DFT results

- wurtzite BeO (space group P63mc), +1.2% uniaxial strain along [1-100]: PBEsol on HSE06 bands with spin–orbit coupling electron mobility averaged over all directions at room temperature 456.7 cm² V⁻¹ s⁻¹, μ$_e$ along the stress axis at room temperature 462.3 cm² V⁻¹ s⁻¹, μ$_n$ (⊥ stress, avg., 300 K) 453.9 cm² V⁻¹ s⁻¹
- ScGaZnO4 (space group R3m), +1.5% biaxial strain in the (0001) plane: r²SCAN (remark: without LO-TO splitting) top zone-centre optical mode 665 1/cm
- InAl3N2As2 (space group P3m1): LDA near-Fermi-level density of states (DOS, window half-width ≈ 0.2 eV) 0.080 states/eV per atom, shear modulus (VRH average) 41.39 GPa, Hill-averaged Young's modulus 109.4 GPa, single-crystal elastic constant C11 149.3 GPa, single-crystal elastic constant C12 76.97 GPa, single-crystal elastic constant C13 66.29 GPa
- MgCd$_2$S$_2$Se (space group No. 44), P = 3 GPa: PBEsol+D3(BJ) (remark: without LO-TO splitting) top zone-centre optical mode 385 1/cm
- Ti$_4$SnGeAs$_2$Te$_4$ (space group No. 121), P = 3 GPa: LDA average volume per atom 18.9 Å³ per atom
- In$_2$AlGaP$_2$Sb$_2$ (space group No. 8): HSE06 lowest zone-centre optic mode frequency (negative when imaginary) 46.12 1/cm
- Mo$_6$CuAl (space group No. 200): HSE06 average volume per atom 14.7 Å³ per atom
- AgBiOSe (space group No. 129), biaxially strained by +1.5% in the (110) plane: SevenNet-l3i5+D3(BJ) (machine-learned potential) (remark: without LO-TO splitting) top zone-centre optical mode 437 1/cm
- Ca$_3$MgCu$_2$ (space group No. 123), (100) biaxial strain, ε$_∥$ = +1%, ε$_⊥$ = 0: HSE06 calculated electronic band gap 0.00 eV
- Rb$_2$AgAuTe$_2$ (space group No. 187): MACE-MPA-0 (machine-learned potential) lowest zone-centre optic mode frequency (negative when imaginary) 26.76 1/cm
- Ti2MoAl5 (space group Pmm2): PBEsol (remark: without LO-TO splitting) top zone-centre optical mode 369 1/cm
- Mn$_2$Bi (space group No. 129): r²SCAN (remark: not the ground state; doubtful; without LO-TO splitting) top zone-centre optical mode 178 1/cm